According to r²SCAN, an O atom (bonded to 3 In; 2.92 Å from the defect) at an O vacancy holding one H (charge -1; as H on metal; the missing O was bonded to 3 In; nearest metals In at 1.8 Å, In at 1.9 Å, In at 2.2 Å, In at 3.5 Å and In at 3.5 Å) in amorphous In2O3 (remark: such values missed their lab check; a learned potential made the glass; it may ionize in a larger cell; metals trap two of the electrons, and in HSE06 such forms are almost never as stable as charge +1) has a ¹⁷O quadrupole coupling C_Q (eQV_zz/h) of 5.26 MHz and an EFG tensor asymmetry of 0.53.